First-principles data

ZnInGaSe3Te in P1, neutral In interstitial, 35-atom cell, from the pure elements
functional: PBEsol+D3(BJ)
remark: doubtful: it includes the strain energy of another functional's geometry
formation energy: 1.48 eV

Hf₂VS₄Te₂, neutral vanadium-on-Te antisite in a sheet, 27-atom supercell, referenced to the pure elements
functional: DFT-PBEsol
formation energy: 3.74 eV

Ba4Au5Ge3 in Cm, neutral Ge vacancy (next to 3 Au), 36-atom cell, from the pure elements
functional: TM
remark: doubtful: it includes the strain energy of another functional's geometry
formation energy: 1.34 eV

Cd2SnBr6 in C2/m, neutral Sn vacancy, 36-atom cell, from the pure elements
functional: DFT-r2SCAN
remark: doubtful: it includes the strain energy of another functional's geometry
formation energy: 1.55 eV

Rb2PdSSe in Imm2, neutral Pd vacancy, 35-atom cell, from the pure elements
functional: MACE-MPA-0 (machine-learned potential)
formation energy: 1.83 eV

YLuSc2O6 in R3, neutral Sc vacancy (site 2 of 2), 40-atom cell, from the pure elements
functional: DFT-HSE06
formation energy: 14.39 eV

Si7Ge3Sn4 in P1, neutral Ge vacancy (next to 3 Si and 1 Sn), 28-atom cell, from the pure elements
functional: DFT-HSE06
remark: doubtful: it includes the strain energy of another functional's geometry
formation energy: 1.44 eV

monoclinic Mg₃RhZn₈ in Cm, neutral Zn vacancy defect (site 3 of 4), 36-atom supercell, referenced to the pure elements
functional: DFT (LDA)
remark: doubtful: it includes the strain energy of another functional's geometry
formation energy: 1.09 eV

tetragonal Sr₄ZnIn in P4/mmm, neutral B interstitial, 24-atom supercell, referenced to the pure elements
functional: PET-OMAD-S (machine-learned potential)
formation energy: 1.50 eV

orthorhombic LiAlSe₂ (lithium aluminum selenide) in Pna2₁, neutral Se vacancy defect (site 2 of 2), 32-atom supercell, referenced to the pure elements
functional: DFT-PBEsol
formation energy: 3.17 eV

WMoCrC3 in P3m1, neutral W-on-Mo antisite, 24-atom cell, from the pure elements
functional: DFT-PBEsol
formation energy: -0.03 eV

Ta4Rh3 in P6/mmm, neutral N interstitial, 28-atom cell, Ta-rich
functional: DFT-r2SCAN
formation energy: -0.82 eV

Sr3Pd4Sn7 in P-1, neutral Sn vacancy (12-fold site), 28-atom cell, from the pure elements
functional: rMS-RPBEl
remark: doubtful: it includes the strain energy of another functional's geometry
formation energy: 1.16 eV

orthorhombic W₂SSe₃ in Imm2, neutral Se vacancy defect (site 3 of 3), 24-atom supercell, referenced to the pure elements
functional: DFT-r2SCAN
remark: doubtful: it includes the strain energy of another functional's geometry
formation energy: 2.89 eV

monoclinic HfZrSe₃Te in Pm, neutral Te vacancy defect (next to 2 Hf and 1 Zr), 24-atom supercell, referenced to the pure elements
functional: r2SCAN+D3(BJ)
formation energy: 3.10 eV

Ca3YPt4 in I4/mmm, neutral Y-on-Ca antisite (8-fold site), 32-atom cell, from the pure elements
functional: DFT-PBEsol
remark: doubtful
formation energy: -1.09 eV

Sr2AgSn5 in I4mm, neutral Sn vacancy (8-fold site), 32-atom cell, from the pure elements
functional: MS-PBEl
remark: doubtful: it includes the strain energy of another functional's geometry
formation energy: 0.80 eV

orthorhombic P (phosphorus) in Amm2, neutral H interstitial, 24-atom supercell, referenced to the pure elements
functional: optB88-vdW
remark: doubtful: it includes the strain energy of another functional's geometry
formation energy: 0.57 eV

Y4Rh3Pd in P4/mmm, neutral Rh-on-Pd antisite, 32-atom cell, from the pure elements
functional: DFT-HSE06
remark: doubtful: it includes the strain energy of another functional's geometry
formation energy: -0.02 eV

trigonal Ni₂H in P3̄m1, neutral H vacancy defect, Ni-rich environment, 27 atoms per supercell
functional: DFT-PBEsol
formation energy: 0.23 eV

tetragonal NbZn₂Ga in P4/mmm, neutral Nb-on-Ga antisite, 32-atom supercell, referenced to the pure elements
functional: BEEF-vdW
remark: doubtful: it includes the strain energy of another functional's geometry
formation energy: 1.72 eV

tetragonal TiMo₈ in I4/mmm, neutral Ti-on-Mo antisite (next to 6 Mo and 2 Ti), Ti-rich environment, 27 atoms per supercell
functional: GAM
remark: doubtful: it includes the strain energy of another functional's geometry
formation energy: -0.16 eV

orthorhombic NbTi₃O₈ in Pmm2, neutral Ti vacancy defect (site 2 of 3), 24-atom supercell, referenced to the pure elements
functional: rev-vdW-DF2
remark: doubtful: it includes the strain energy of another functional's geometry
formation energy: 10.81 eV

Ag5Ge2O6 in P-31m, neutral Ge-on-Ag antisite (10-fold site), 39-atom cell, from the pure elements
functional: DFT-PBEsol
formation energy: -0.61 eV